DFT results

Within PBEsol, a (110) surface slab of In4Ti5 (thickness ≈ 7 Å, Al substituted for the outermost In) is found to have a ⟨dNN⟩ of 2.853 Å, a thickness excluding van der Waals radii of 4.766 Å and a nearest-neighbour distance from a substitution site to the rest of the slab of 2.891 Å.
A two-dimensional (2D) nanosheet of F2H2Sn in P21, #4 (1L) was studied in rVV10, where its thickness excluding van der Waals radii equals 6.589 Å.